Computed values

MACE-MPA-0 (machine-learned potential) gives Ti3VSi4 (space group Pmmm) a formation energy of -0.5 eV per atom.